{"compound": "Mg2Rh3Ir3B4", "space_group": "Pm", "method": "DFT (r2SCAN)", "volume [Å³/atom]": 12.5}
{"compound": "AmAgBaS3", "space_group": "C2/m", "method": "r2SCAN+rVV10", "volume [Å³/atom]": 24.9}